Simulation summary

Q: What does transition-state theory on rev-vdW-DF2//r²SCAN+rVV10 (no better than guessing on published processes) give for the initial uptake of HfCl4 after the inhibitor bis(dimethylamino)dimethylsilane (100 Pa; a layer with a one-molecule gap in each cell wherever it stays) on TiN(111) with a full O layer on the sites of the next N layer and one third of the O terminated by H, versus amorphous SiO₂ (4.1 OH/nm²) (at 10 Pa precursor) (remark: this method missed its lab check on sticking probabilities; first steps on ideal surfaces, not a film's selectivity; one patch of a glass that a learned potential made; the slab has a lower form; this approach missed its lab check on selectivity; uptake on SiO2 may be too high; uptake on oxidised TiN is rough)?
A: The log₁₀ of the uptake selectivity ratio, oxidized TiN over SiO₂, at 150 °C is 2.3 and the log₁₀ of the uptake selectivity ratio, oxidized TiN over SiO₂, at 250 °C is 2.8.